DFT results

At the BLYP level, a neutral Ru vacancy in NbRuCuAl (Pmmm) (32-atom cell) shows a DOS near E_F (about ±0.4 eV) of 0.620 states/eV per atom.